Compound, Symmetry, System, Functional, Remark, Result, observed
h-BN-type magnesia, -, -, r2SCAN+rVV10, -, density 3.06 g/cm³; cohesive energy 5.28 eV/atom, "MgO (Fm-3m): cohesive energy 1000 kJ/mol; MgO (periclase, Fm-3m): density 3.5 g/cm³"
AgIn3P2Te2, Cm, -, hybrid DFT (HSE06), -, calculated least direct gap 0.12 eV; calculated band gap with spin-orbit coupling 0.06 eV, -
Zn2Si2SbAs3, C2, Tl on Si's site, a hydrogen-like model (on r2SCAN's band mass), a hydrogen-like estimate, "defect's acceptor level, above the valence-band top 0.02 eV; defect's deepest level, from the nearer band edge 0.02 eV", -
Mg7Zn16AlAs16, C2/m, -, B3LYP, -, calculated band gap 0.0 eV, -
Al2Si2O7, P2_1/c, -, DD-r2SCANH, -, calculated band gap 9.4 eV, -
yttrium scandium oxide YSc3O6, Ia-3, -, HSEsol, -, volume 12 Å³ per atom, -
V2AlC MAX phase, P63/mmc, "neutral C vacancy, C-rich", DFT (r2SCAN), -, formation energy 2.5 eV, -
hafnium titanium oxide HfTi3O8, P-1, -, hybrid DFT (HSE06), -, calculated band gap 4.0 eV, -